Task: estimate the transition-state theory on r²SCAN+rVV10 result for one triplet O2 molecule in amorphous TiO2 (remark: not checked against measurements; a learned potential made the glass; the search can miss sites where the gas takes an electron or reacts; uncertain by an order of magnitude or more; a real film may be far more permeable; in some cells what the saddle joins is unconfirmed, or the gas is partly an ion, which semilocal DFT favours, or some of the gas's spin passes to the glass, or the barrier is only a lower bound for its path, or a lower path may be missing, or the top is approximate, as no saddle converged).
Answer: log10 of the permeability in mol/(m s Pa) (dilute gas, 25 °C, median over 5 cells) -69.8, log10 of the permeability in mol/(m s Pa) (dilute gas, 200 °C, median over 5 cells) -49.8 and log10 of the permeability in mol/(m s Pa) (dilute gas, 400 °C, median over 5 cells) -39.6

Q: What does transition-state theory on r²SCAN on r²SCAN+rVV10 geometries give for one H2O molecule in TiSi₂O₆ (amorphous) (remark: not checked against measurements; a learned potential made the glass; may hold only below about 10^-4 Pa; uncertain by an order of magnitude or more; a real film may be far more permeable; in some cells one of the path's saddles is unconfirmed, so the barrier may be too low, or a lower path may be missing)?
A: The log10 of the permeability in mol/(m s Pa) (dilute gas, 25 °C, median over 5 cells) is -21.8.

Task: estimate the transition-state theory on r²SCAN+rVV10 result for one Ne atom in LaAlO₃ (amorphous) (at one cell's bottleneck, in a ring of 2 Al, 2 La and 4 O atoms, centred 1.82 Å from the nearest atom of the undisturbed glass, closest contact Ne to O 2.22 Å) (remark: not checked against measurements; a learned potential made the glass; uncertain by an order of magnitude or more; a real film may be far more permeable).
Answer: log10 of the permeability in mol/(m s Pa) (that cell's, dilute gas, 25 °C) -42.2, log10 of the permeability in mol/(m s Pa) (that cell's, dilute gas, 200 °C) -31.8 and log10 of the permeability in mol/(m s Pa) (that cell's, dilute gas, 400 °C) -26.5

Task: estimate the transition-state theory on r²SCAN+rVV10 result for one H2O molecule in amorphous Y2Si2O7 (at one cell's bottleneck, centred 1.05 Å from the nearest atom of the undisturbed glass, closest contact H to O 1.55 Å) (remark: not checked against measurements; a learned potential made the glass; bonds of the glass change; may hold only below about 10^-6 Pa; for the intact gas, which may also react with the glass; what the saddle joins is unconfirmed; the barrier is only a lower bound for its path; a lower path may be missing; uncertain by an order of magnitude or more; a real film may be far more permeable).
Answer: log10 of the permeability in mol/(m s Pa) (that cell's, dilute gas, 25 °C) -38.2

Q: What does transition-state theory on PBE0-D3(BJ) on r²SCAN+rVV10 geometries give for one H2O molecule in Nb₂O₅ (amorphous) (remark: not checked against measurements; a learned potential made the glass; for the intact gas, which may also react with the glass; uncertain by an order of magnitude or more; a real film may be far more permeable; in some cells one of the path's saddles is unconfirmed, so the barrier may be too low, or a lower path may be missing, or what the saddle joins is unconfirmed, or the barrier is only a lower bound for its path, or the energy may include a settling of the glass)?
A: The log10 of the permeability in mol/(m s Pa) (dilute gas, 200 °C, median over 5 cells) is -19.2 and the log10 of the permeability in mol/(m s Pa) (dilute gas, 400 °C, median over 5 cells) is -18.1.

Task: estimate the transition-state theory on r²SCAN+rVV10 result for one NH3 molecule in amorphous Si₅₂N₅₆H₁₆ (a model of Si-rich SiN:H at 13 at.% H concentration) (remark: not checked against measurements; the glass is a bond-switching model; may hold only below about 10^5 Pa; for the intact gas, which may also react with the glass; uncertain by an order of magnitude or more; a real film may be far more permeable; in some cells the gas only turns or shifts at the saddle, or a lower path may be missing, or the gas reacts beyond the saddle, or one of the path's saddles is unconfirmed, so the barrier may be too low).
Answer: log10 of the permeability in mol/(m s Pa) (dilute gas, 25 °C, median over 5 cells) -72.6

Q: What does transition-state theory on r²SCAN+rVV10 give for one triplet O2 molecule in a-SiOₓ (x = 1.75, Si₄₀O₇₀ model) (remark: not checked against measurements; the glass is a bond-switching model; the search can miss sites where the gas takes an electron or reacts; may hold only below about 10^5 Pa; uncertain by an order of magnitude or more; a real film may be far more permeable)?
A: The log10 of the permeability in mol/(m s Pa) (dilute gas, 25 °C, median over 5 cells) is -27.8.

Q: What does transition-state theory on r²SCAN on r²SCAN+rVV10 geometries give for one Ne atom in Al₃O₃N (amorphous) (remark: not checked against measurements; a learned potential made the glass; uncertain by an order of magnitude or more; a real film may be far more permeable; in some cells the top is approximate, as no saddle converged, or what the saddle joins is unconfirmed, or the barrier is only a lower bound for its path)?
A: The log10 of the permeability in mol/(m s Pa) (dilute gas, 25 °C, median over 5 cells) is -66.9, the log10 of the permeability in mol/(m s Pa) (dilute gas, 200 °C, median over 5 cells) is -47.3 and the log10 of the permeability in mol/(m s Pa) (dilute gas, 400 °C, median over 5 cells) is -37.3.